Calculated properties

We ran DFT (r2SCAN) on F at the Σ3 (112)[1-10] symmetric tilt grain boundary in bcc W (one solute atom per 0.74 nm²) (remark: this method missed its lab check) and found that its segregation energy from a substitutional site in bulk W (negative if bound) (most stable site) is -1.15 eV.